Calculations on Ca2Si (space group Fm-3m) (+3% uniaxial strain along [001]) with DFT-LDA yield a volume per atom of 29.3 Å3/atom.